Calculated properties

compound, space group, case, method, remark, result
unsupported (101) nanosheet comprising 3 cationic layers of t-Hf0.5Zr0.5O2 (P42/nmc), -, "indices in the a, b, c = 3.6, 3.6, 5.2 Å setting, Hf/Zr alternating plane by plane, adsorbate-free", r2SCAN+rVV10, not checked against measurements; it may have no barrier to the lower form; only metastable, surface energy (mean of both faces) 1.49 J/m2; ΔE vs. bulk monoclinic (P21/c) 795.5 meV per cation; E − E_min (E_min: lowest energy found for this film) 10 meV per cation; magnitude of the vacuum-level step across the film 0.04 eV
(1 0 2)-oriented orthorhombic platinum monosilicide surface, "Pnma, #62", "outer planes as cut: Si/Pt/Si2/Pt at depths of 0.0/0.1/0.4/0.7 Å, axes: 5.7 × 3.6 × 6.0 Å", RPBE//rev-vdW-DF2, not checked against measurements, surface energy (at mid-range chemical potentials) 1.28 J/m2
freestanding polar orthorhombic (Pmn2_1) HfO2 (110) slab with 5 cation layers, -, "Miller indices referred to a 3.4 × 5.1 × 3.8 Å cell, 4 H2O adsorbed per 47 Å² surface cell on each side", LDA on r2SCAN+rVV10 geometries, the same calculation in r2SCAN+rVV10 missed its lab check, "surface energy (mean of both faces, relative to the crystal and free H2O at 0 K) -0.79 J/m2; average adsorption energy E_ads per H2O molecule, referenced to the clean slab (negative if favourable) -1.721 eV"
(1 0 1)-oriented tetragonal copper dialuminide surface, "I4/mcm, #140", "outer planes as cut: Cu/Al/Al/Cu at depths of 0.0/0.3/1.5/1.9 Å, axes: 6.0 × 6.0 × 4.9 Å", optB88-vdW//rev-vdW-DF2, not checked against measurements, surface energy (at mid-range chemical potentials) 1.57 J/m2
"m-ZrO2 (-101) slab in vacuum (P21/c, 8 cation layers)", -, bare 2×1 slab, r2SCAN on r2SCAN+rVV10 geometries, not checked against measurements, surface energy (mean of both faces) 1.47 J/m2; ΔE vs. bulk monoclinic (P21/c) 404.3 meV per cation; magnitude of the vacuum-level step across the film 0.00 eV
a free-standing (100) film of 8 cation layers cut from anatase (I41/amd) TiO2, -, "2×1 cell, with 7 HF taken up on each face per 72 Å² cell", PBEsol on r2SCAN+rVV10 geometries, not checked against measurements, "surface energy (mean of both faces, relative to the crystal and free HF at 0 K) -1.01 J/m2; average adsorption energy E_ads per HF molecule, referenced to the clean slab (negative if favourable) -1.094 eV"
(1 1 3)-oriented orthorhombic titanium disilicide surface, "Fddd, #70", "outer planes as cut: Ti/Si/Si/Si at depths of 0.0/0.2/0.8/1.0 Å, axes: 4.8 × 8.3 × 8.5 Å", r2SCAN+rVV10//rev-vdW-DF2, not checked against measurements, surface energy 2.63 J/m2
(1 1 0)-oriented monoclinic CuAl surface, "C2/m, #12", "outer planes as cut: Cu/Al/Cu/Al at depths of 0.0/0.2/0.6/1.0 Å, axes: 12.1 × 4.1 × 6.9 Å", RPBE//rev-vdW-DF2, not checked against measurements, surface energy (at mid-range chemical potentials) 1.36 J/m2
5-cation-layer free-standing (11-20) slab of hexagonal wurtzite ZnO (P63mc), -, uncovered surfaces, HSE06 on r2SCAN+rVV10 geometries, not checked against measurements, surface energy (mean of both faces) 1.04 J/m2; total energy with respect to the bulk wurtzite structure (space group P63mc) 379.2 meV per cation; magnitude of the vacuum-level step across the film 0.00 eV
cubic elemental rhodium, "Fm-3m, #225", "crystal surface cut parallel to the (3 -1 1) plane, vicinal to (100), no surface reconstruction", DFT (PBEsol), not checked against measurements, surface energy 2.92 J/m2
freestanding (111)-oriented cubic fluorite CeO2 (Fm-3m) film 5 cation layers thick, -, uncovered surfaces, r2SCAN+rVV10, not checked against measurements, "surface energy (mean of both faces) 1.05 J/m2; energy relative to the bulk cubic (fluorite, Fm-3m) phase 335.9 meV per cation; magnitude of the vacuum-level step across the film 0.01 eV"
free-standing (110) film of 10 cation layers cut from zinc blende (F-43m) AlN, -, "3 H2O adsorbed per side per 54 Å², (2×2) surface unit cell, indices of the 4.4 × 4.4 × 4.4 Å bulk cell", LDA on r2SCAN+rVV10 geometries, the same calculation in r2SCAN+rVV10 missed its lab check, "surface energy (mean of both faces, relative to the crystal and free H2O at 0 K) -0.58 J/m2; average adsorption energy E_ads per H2O molecule, referenced to the clean slab (negative if favourable) -3.553 eV"